We ran DFT (r2SCAN) on vanadium substituting for silicon in beta-Si₃N₄ (total spin moment of 0 μB in the +1 charge state and 1 μB in the 0 charge state) (remark: this method missed its lab check) and found that its transition level above valence band (+1/0) is 0.94 eV and its transition level below conduction band (+1/0) is 4.05 eV.

When a vacancy of Ga next to a vacancy of O in InGaZnO4 [P2/m] (with its cations ordered, on the O site with 2 Ga + 2 Zn neighbours at a mean 1.99 Å, net spin 1 μB at charge +2 and 2 μB at charge +1, in a metastable form at charge +2) is calculated with HISS (remark: may be a broken-symmetry spin state; one charge is never the lowest (negative U); this method missed its lab check), the transition level above valence band (+2/+1) is 0.92 eV and the transition level below conduction band (+2/+1) is 3.12 eV.